Compound  Space group  Method  Result
Cu<sub>3</sub>NiCr<sub>8</sub>S<sub>16</sub>  R3m, no. 160  DFT (r2SCAN)  net moment 0.69 μB/atom
NiTeSe  Cm  r2SCAN+rVV10  reflectance (450 nm) 54 %; reflectance (550 nm) 58 %; reflectance (633 nm) 59 %; reflectance (650 nm) 59 %
BaMn<sub>2</sub>Bi<sub>2</sub>  I4/mmm, no. 139  r2SCAN+rVV10  sizes of spin moments (with spin-orbit coupling, Mn) 4.25 μB
Mg2HfZrN4  P2/m  DFT (r2SCAN)  volume 11.3 Å³/atom
Tl<sub>2</sub>AgICl<sub>6</sub>  C2/m, no. 12  r2SCAN+rVV10  electrons per atom (filled shells, Tl 6s) 2.0; band centre from the valence band top (filled shells, Tl 6s) -4.09 eV; electrons per atom (filled shells, Tl 6p) 0.7; electrons per atom (filled shells, Ag 4d) 9.7; band centre from the valence band top (filled shells, Ag 4d) -2.94 eV; electrons per atom (filled shells, I 5p) 4.0
TaNbVRu  P4mm, no. 99  DFT (r2SCAN)  electrons per atom (filled shells, Ta 5d) 3.9; band centre from the Fermi level (filled shells, Ta 5d) -2.55 eV; electrons per atom (filled shells, Nb 4d) 4.2; band centre from the Fermi level (filled shells, Nb 4d) -2.45 eV; electrons per atom (filled shells, V 3d) 3.9; band centre from the Fermi level (filled shells, V 3d) -1.45 eV
Ca<sub>4</sub>GaBi  C2/c, no. 15  DFT (r2SCAN)  electrons per atom (filled shells, Ga 4s) 1.6; band centre from the Fermi level (filled shells, Ga 4s) -5.80 eV; electrons per atom (filled shells, Ga 4p) 3.6; band centre from the Fermi level (filled shells, Ga 4p) -1.18 eV; electrons per atom (filled shells, Bi 6s) 1.9; band centre from the Fermi level (filled shells, Bi 6s) -11.06 eV
C<sub>14</sub>H<sub>10</sub>O<sub>4</sub>N<sub>2</sub>  P-1, no. 2  r2SCAN+rVV10  electrons per atom (filled shells, N 2p) 3.2; band centre from the valence band top (filled shells, N 2p) -4.16 eV
SrLaNiTaO6  Cm  r2SCAN+U  electron mass (along c) 1.2 m_e; electron mass (along b) 12 m_e
Rb<sub>3</sub>Ac<sub>2</sub>PuTe<sub>6</sub>  C2/m, no. 12  r2SCAN+rVV10  electron mass (along b) 10 m_e; electron mass (at 7° from the normal to the bc plane) 31 m_e
Mg<sub>2</sub>NiPt  Cmmm, no. 65  DFT (r2SCAN)  permittivity at 633 nm (ε1) -8.1; permittivity at 633 nm (ε2) 17
SrFe(SeO<sub>4</sub>)<sub>2</sub>  P-1, no. 2  r2SCAN+U  effective density of valence states at 300 K 1.2e+21 per cm³; distance to the next valence band of its spin 2.21 eV; distance to the valence top of the other spin 1.32 eV
Y<sub>5</sub>Bi<sub>3</sub>S  P6<sub>3</sub>/mcm, no. 193  r2SCAN+rVV10  mean Bader charge (Y) 1.45 e; mean Bader charge (Bi) -1.91 e; mean Bader charge (S) -1.54 e
KAgF3  Pnma  DFT (r2SCAN)  mean Bader basin volume (K) 19.5 Å³; mean Bader basin volume (Ag) 14.8 Å³; mean Bader basin volume (F) 15.2 Å³
Rb2LiGdCl6  Fm-3m  r2SCAN+rVV10  magnetisation 0.30 T
Sc7Zr  Pmm2  DFT (r2SCAN)  field gradient Vzz (Zr) 4.42 ×10²¹ V/m²; field gradient's asymmetry (Zr) 0.62; quadrupole coupling size (Zr) 18.8 MHz; highest NQR line (Zr) 5.29 MHz